ordered Hf0.5Zr0.5O2 [P21/m], (010) surface plane, 5.4 Å thin film
functional: HSE06@PBE
EA: 2.2 eV

ordered W0.25Mo0.75Se2 [P-6m2], neutral molybdenum vacancy (site 2 of 2), 36 atoms/cell
functional: DFT (LDA)
remark: doubtful: the moment doesn't fit the electron count, so bands are partly filled on this k-mesh
total spin moment ms of the cell: 0.699 μB
maximum local spin moment: 0.147 μB

SnSi3Ge4 [P-43m]
functional: DFT (LDA)
atomic volume: 22 Å3/atom

Sn2S3Se, sheet
functional: DFT (PBEsol)
unit cell dimension a: 3.682 Å
unit-cell edge length b: 12.73 Å
⟨dNN⟩: 2.585 Å
geometric thickness (center to center of the outermost atoms): 3.283 Å
average bond length from S to its 3 closest atoms: 2.575 Å

alpha-quartz SiO2, (0001) surface plane, 9.2 Å thin film
functional: DFT (PBE)
surface energy: 2.2 J/m²
experiment: SiO2 (quartz, P3121): mean surface energy 0.78 J/m² (powder)

Ga3AsSb2 [P3m1], (11-20) surface plane, 8.5 Å thin film
functional: DFT (PBEsol)
EA: 4.0 eV

fergusonite YNbO4 [C2/c]
functional: SevenNet-0 (machine-learned potential)
bulk elastic modulus: 130 GPa

Y2HfO5 [Cmcm]
functional: HSE06@PBE
calculated lowest direct bandgap: 5.965 eV

ordered AlP0.25Sb0.75 [Cm]
functional: DFT (PBE)
average bond length from Sb to its 4 closest atoms: 2.676 Å

Pt2AgZn [P4/mmm], (110) surface plane, 6.1 Å thin film
functional: DFT (PBEsol)
remark: doubtful: it includes the strain energy of another functional's geometry
surface energy: 1.8 J/m²

TaMoC2 [Imm2]
functional: DFT (PBEsol)
bulk elastic modulus: 337 GPa

bridgmanite (MgSiO3) [Pnma], (001) surface plane, 9.5 Å thin film
functional: DFT (PBEsol)
VBM depth below vacuum: 6.7 eV